Computed values

MgLaSc2Pd4 (R-3m) by DFT-PBEsol => volume 19 Å³ per atom
Cs3Ag2Cl3Br2 (I4/mmm), (100) facet, 7.7-Å-thick slab by hybrid DFT (HSE06) => mean distance to the nearest neighbour 2.979 Å, distance between the film's outermost nuclei 5.735 Å, shortest distance between two atoms 2.525 Å